{"formula": "Ca2Rh", "sg": "I4/mcm", "xc": "DFT-PBEsol", "volume [Å³ per atom]": 24.7}
{"formula": "tetragonal NbCoGe", "sg": "#129", "xc": "BEEF-vdW", "volume [Å³ per atom]": 14.4}